DFT results

Compound  Symmetry  System  Functional  Average distance between Zr and its 3 nearest neighbours [Å]  Average distance between Ti and its 3 nearest neighbours [Å]
TiZrHf2N2  Pm  periodic 1/1 multilayer  DFT-r2SCAN  2.289  2.131